Computed values

| Crystal | Symmetry | System | Method | Remark | Mean density of states in a window of roughly ±0.4 eV centred on EF [states/eV per atom] | Near-EF spin polarization [%] | Total spin moment per cell [Bohr magnetons] | Largest local magnetic moment (spin contribution) [Bohr magnetons] |
|---|---|---|---|---|---|---|---|---|
| CuTi2Te4 | I41/amd | In substituting for Cu, 1 in 4 | DFT-HSE06 | doubtful: the cells may be in different spin or electronic states, so their differences needn't come from the stated change | 0.160 | 57.15 | 6.014 | 0.946 |